{"formula": "monoclinic HfO2", "sg": "P2_1/c", "case": "complex formed by Nb replacing Hf and In replacing Hf, charge 0, atom: Nb with 7 O at 1.88 to 2.27 Å, part of the defect", "xc": "r2SCAN ΔSCF", "remark": "such values missed their lab check, which had only other elements", "Nb 3d BE shift referenced to the niobium-on-hafnium defect with charge +1 [eV]": -0.32, "initial-state term of ΔE_B(Nb 3d) (reference: Nb on the Hf site, defect charge +1) [eV]": -0.33, "final-state contribution to the Nb 3d core-level shift relative to Nb on the Hf site in charge state +1 [eV]": 0.01}